First-principles data

- trigonal GaCa<sub>2</sub>Si<sub>3</sub> (space group No. 156): r2SCAN meta-GGA heat of formation -0.44 eV per atom